An In atom (bonded to 6 O; 3.64 Å from the defect) at interstitial H (charge -1; as H on metal; nearest metals Ga at 1.7 Å, In at 2.1 Å, In at 2.1 Å, In at 2.9 Å and Ga at 3.2 Å) in amorphous mixed oxide of indium, gallium and zinc in the atomic proportions 3:2:1 was studied in HSE06 on r2SCAN geometries (remark: such values missed their lab check, which had only other elements; a learned potential made the glass; usually not the lowest form at this charge), where its quadrupole coupling C_Q of ¹¹⁵In equals -226 MHz. Within r²SCAN, an In atom (with a share of the trapped electrons; neighbours O at 2.10, 2.10 and 2.38 Å; nearest metal Zn at 2.64 Å; 1.61 Å from the defect) at an O vacancy (charge 0; the missing O was bonded to 2 In and 2 Zn; nearest metals In at 1.6 Å, Zn at 1.8 Å, In at 2.3 Å, Zn at 2.5 Å and Zn at 3.4 Å) in amorphous In-Ga-Zn oxide (In:Ga:Zn = 2:1:3) (remark: such values missed their lab check, which had only other elements; a learned potential made the glass; the sign means little, as η is near 1) is found to have a quadrupole coupling C_Q of ¹¹⁵In of 365 MHz and a field-gradient asymmetry η of 0.99. An In atom (bonded to 5 O; to 6 O without the defect; 2.34 Å from the defect) at an O vacancy (charge 0; the missing O was bonded to 2 In and 1 Ga; nearest metals Ga at 1.5 Å, In at 1.8 Å, In at 2.3 Å, Ga at 3.4 Å and Ga at 3.4 Å) in amorphous indium gallium oxide with an atomic In:Ga ratio of 1:2 was studied in r²SCAN (remark: such values missed their lab check, which had only other elements; a learned potential made the glass), where its quadrupole coupling C_Q of ¹¹⁵In equals 349 MHz and its field-gradient asymmetry η equals 0.84. An In atom (bonded to 6 O; 3.70 Å from the defect) at an O vacancy holding one H (charge -1; as H on metal; the missing O was bonded to 2 In and 2 Zn; nearest metals Zn at 1.8 Å, Zn at 2.0 Å, In at 2.1 Å, In at 2.6 Å and Zn at 3.8 Å) in amorphous InGaZnO4 was studied in HSE06 on r2SCAN geometries (remark: such values missed their lab check, which had only other elements; a learned potential made the glass; it may ionize in a larger cell; metals trap two of the electrons, and in HSE06 such forms are almost never as stable as charge +1), where its quadrupole coupling C_Q of ¹¹⁵In equals -101 MHz. Within r²SCAN, an In atom (bonded to 5 O; to 6 O without the defect; 3.96 Å from the defect) at an O vacancy holding one H (charge -1; as H on metal; the missing O was bonded to 2 In and 1 Ga; nearest metals In at 1.6 Å, Ga at 1.8 Å, In at 2.2 Å, In at 3.5 Å and In at 3.5 Å) in amorphous indium gallium oxide with an atomic In:Ga ratio of 2:1 (remark: such values missed their lab check, which had only other elements; a learned potential made the glass; it may ionize in a larger cell; metals trap two of the electrons, and in HSE06 such forms are almost never as stable as charge +1) is found to have a quadrupole coupling C_Q of ¹¹⁵In of 275 MHz and a field-gradient asymmetry η of 0.67. Within LAK on r2SCAN geometries, an In atom (bonded to 5 O at 2.06 to 2.25 Å) in amorphous In-Zn oxide (In:Zn = 5:1) (defect-free, quenched sample 7) (remark: such values missed their lab check, which had only other elements; a learned potential made the glass) is found to have a quadrupole coupling C_Q of ¹¹⁵In of -247 MHz. An In atom (bonded to 5 O; to 6 O without the defect; 2.38 Å from the defect) at an O vacancy (charge 0; the missing O was bonded to 4 In; nearest metals In at 1.9 Å, In at 2.0 Å, In at 2.4 Å, In at 2.5 Å and In at 3.6 Å) in amorphous In2O3 was studied in r²SCAN (remark: such values missed their lab check, which had only other elements; a learned potential made the glass; it may ionize in a larger cell), where its quadrupole coupling C_Q of ¹¹⁵In equals 134 MHz and its field-gradient asymmetry η equals 0.81. An In atom (bonded to 6 O; 3.07 Å from the defect) at an O vacancy holding one H (charge -1; as H on metal; the missing O was bonded to 3 In; nearest metals In at 1.4 Å, In at 2.2 Å, In at 2.6 Å, In at 3.6 Å and Ga at 3.8 Å) in amorphous In-Ga-Zn oxide (In:Ga:Zn = 4:1:1) was studied in r²SCAN (remark: such values missed their lab check, which had only other elements; a learned potential made the glass; metals trap two of the electrons, and in HSE06 such forms are almost never as stable as charge +1; includes a lasting rearrangement of the glass), where its quadrupole coupling C_Q of ¹¹⁵In equals 234 MHz and its field-gradient asymmetry η equals 0.34. An In atom (bonded to 6 O at 2.09 to 2.35 Å) in amorphous mixed oxide of indium, gallium and zinc in the atomic proportions 10:1:1 (pristine, quenched model 6) was studied in LAK on r2SCAN geometries (remark: such values missed their lab check, which had only other elements; a learned potential made the glass), where its quadrupole coupling C_Q of ¹¹⁵In equals -179 MHz. An In atom (bonded to 6 O; 3.57 Å from the defect) at an O vacancy holding one H (charge +1; as H on metal; the missing O was bonded to 2 In, 1 Ga and 1 Zn; nearest metals Ga at 1.7 Å, In at 2.2 Å, In at 2.3 Å, Zn at 2.7 Å and Ga at 3.2 Å) in amorphous mixed oxide of indium, gallium and zinc in the atomic proportions 3:1:1 was studied in r²SCAN (remark: such values missed their lab check, which had only other elements; a learned potential made the glass; includes a lasting rearrangement of the glass; the sign means little, as η is near 1), where its quadrupole coupling C_Q of ¹¹⁵In equals -288 MHz and its field-gradient asymmetry η equals 0.91. An In atom (bonded to 5 O; 2.84 Å from the defect) at an O vacancy holding one H (charge +1; as H on metal; the missing O was bonded to 1 In and 3 Zn; nearest metals Zn at 1.7 Å, Zn at 2.0 Å, Zn at 2.3 Å, In at 2.8 Å and In at 3.1 Å) in amorphous indium zinc oxide with an atomic In:Zn ratio of 1:2 was studied in HSE06 on r2SCAN geometries (remark: such values missed their lab check, which had only other elements; a learned potential made the glass; includes a lasting rearrangement of the glass), where its quadrupole coupling C_Q of ¹¹⁵In equals -149 MHz. An In atom (bonded to 6 O; 2.42 Å from the defect) at interstitial H (charge +1; as a hydroxyl; nearest metals In at 2.4 Å, In at 2.6 Å, Ga at 2.8 Å, In at 2.8 Å and In at 3.0 Å) in amorphous indium gallium oxide with an atomic In:Ga ratio of 3:1 was studied in r²SCAN (remark: such values missed their lab check, which had only other elements; a learned potential made the glass; includes a lasting rearrangement of the glass), where its quadrupole coupling C_Q of ¹¹⁵In equals -167 MHz and its field-gradient asymmetry η equals 0.15. Within r²SCAN, an In atom (bonded to 6 O; 3.79 Å from the defect) at an O vacancy with one H 3.2 Å away (charge -1; as H on metal; the missing O was bonded to 1 In and 2 Ga; the metals nearest to the vacant site are In at 1.7 Å, Ga at 1.7 Å, Ga at 2.2 Å, Ga at 2.6 Å and Ga at 3.5 Å) in amorphous indium gallium oxide with an atomic In:Ga ratio of 1:1 (remark: such values missed their lab check, which had only other elements; a learned potential made the glass; metals trap two of the electrons, and in HSE06 such forms are almost never as stable as charge +1; includes a lasting rearrangement of the glass) is found to have a quadrupole coupling C_Q of ¹¹⁵In of 97 MHz and a field-gradient asymmetry η of 0.77. An In atom (bonded to 6 O; to 5 O without the defect; 2.68 Å from the defect) (the higher in coupling of 2 such) at interstitial H (charge -1; as a hydroxyl; nearest metals Zn at 2.6 Å, Zn at 2.6 Å, In at 2.7 Å, In at 2.7 Å and Zn at 3.0 Å) in amorphous In-Zn oxide (In:Zn = 1:1) was studied in HSE06 on r2SCAN geometries (remark: such values missed their lab check, which had only other elements; a learned potential made the glass; it may ionize in a larger cell; metals trap two of the electrons, and in HSE06 such forms are almost never as stable as charge +1; includes a lasting rearrangement of the glass), where its quadrupole coupling C_Q of ¹¹⁵In equals 301 MHz. Within LAK on r2SCAN geometries, an In atom (with a share of the trapped electrons; neighbours O at 2.15, 2.17 and 2.41 Å; nearest metal Zn at 2.99 Å; 1.99 Å from the defect) at an O vacancy holding one H (charge -1; as H on metal; the missing O was bonded to 1 In and 3 Zn; nearest metals Zn at 1.7 Å, Zn at 1.9 Å, In at 2.0 Å, Zn at 2.1 Å and Zn at 3.3 Å) in amorphous mixed oxide of indium, gallium and zinc in the atomic proportions 3:1:2 (remark: such values missed their lab check, which had only other elements; a learned potential made the glass; it may ionize in a larger cell; metals trap two of the electrons, and in HSE06 such forms are almost never as stable as charge +1; the sign means little, as η is near 1) is found to have a quadrupole coupling C_Q of ¹¹⁵In of 276 MHz and a field-gradient asymmetry η of 0.98. Within r2SCAN with semicore states, an In atom (bonded to 6 O at 2.11 to 2.33 Å) in amorphous indium zinc oxide with an atomic In:Zn ratio of 2:1 (pristine, quenched model 7) (remark: such values missed their lab check, which had only other elements; a learned potential made the glass) is found to have a quadrupole coupling C_Q of ¹¹⁵In of 203 MHz. An In atom (bonded to 6 O; to 5 O without the defect; 2.64 Å from the defect) at interstitial H (charge +1; as a hydroxyl; nearest metals Zn at 2.4 Å, Zn at 2.5 Å, Zn at 2.5 Å, In at 2.6 Å and In at 3.0 Å) in amorphous mixed oxide of indium, gallium and zinc in the atomic proportions 2:1:2 was studied in LAK on r2SCAN geometries (remark: such values missed their lab check, which had only other elements; a learned potential made the glass; includes a lasting rearrangement of the glass), where its quadrupole coupling C_Q of ¹¹⁵In equals -201 MHz. An In atom (bonded to 6 O; 3.89 Å from the defect) at an O vacancy holding one H (charge +1; as H on metal; the missing O was bonded to 1 In, 1 Ga and 2 Zn; nearest metals Zn at 1.9 Å, Zn at 2.0 Å, Ga at 2.1 Å, In at 2.4 Å and In at 3.3 Å) in amorphous mixed oxide of indium, gallium and zinc in the atomic proportions 2:3:1 was studied in LAK on r2SCAN geometries (remark: such values missed their lab check, which had only other elements; a learned potential made the glass), where its quadrupole coupling C_Q of ¹¹⁵In equals 229 MHz. Within r²SCAN, an In atom (bonded to 5 O; to 6 O without the defect; 2.02 Å from the defect) at an O vacancy holding one H (charge -1; as H on metal; the missing O was bonded to 1 In, 1 Ga and 1 Zn; nearest metals Zn at 1.5 Å, Ga at 1.8 Å, In at 2.0 Å, Ga at 2.7 Å and Zn at 3.5 Å) in amorphous mixed oxide of indium, gallium and zinc in the atomic proportions 2:1:1 (remark: such values missed their lab check, which had only other elements; a learned potential made the glass; the structure isn't a minimum in HSE06; it may ionize in a larger cell; metals trap two of the electrons, and in HSE06 such forms are almost never as stable as charge +1; the sign means little, as η is near 1) is found to have a quadrupole coupling C_Q of ¹¹⁵In of -216 MHz and a field-gradient asymmetry η of 0.98. Within r²SCAN, an In atom (neighbours O at 2.06, 2.12, 2.18, 2.31 and 2.63 Å; H at 1.76 Å; nearest metal Ga at 3.12 Å; 1.76 Å from the defect) at an O vacancy with two H 2.2 and 4.7 Å away (charge +2; as one H on metal and a hydroxyl; the missing O was bonded to 2 In, 1 Ga and 1 Zn; the metals nearest to the vacant site are Zn at 2.0 Å, Ga at 2.1 Å, In at 2.5 Å, In at 2.9 Å and Ga at 3.2 Å) in amorphous In-Ga-Zn oxide (In:Ga:Zn = 1:2:1) (remark: such values missed their lab check, which had only other elements; a learned potential made the glass) is found to have a quadrupole coupling C_Q of ¹¹⁵In of -346 MHz and a field-gradient asymmetry η of 0.48.